First-principles data

crystal  case  theory  remark  d(Mg–Al) at the TS (bond formed) [Å]  d(C–N) at the TS (bond formed) [Å]  length of the shortest of 5 scissile Mg–C bonds in the TS geometry [Å]  TS bond length r(Mg–C), longest of 5 bonds broken in the reaction [Å]  lower-bound estimate of the transition structure's imaginary frequency [cm^-1]
bare AlN(10-10) surface  reaction Mg(C5H5)2(g) → MgC5H5* + C5H5* (dissociative adsorption; MgC5H5 goes to the Al atom and C5H5 to the N atom) at two top atoms that face each other across a trough (bare Al and bare N), 1.23 nm² slab cell  r²SCAN+rVV10  crowded by its periodic images; the saddle covers only part of the step  2.80  2.10  2.22  4.18  313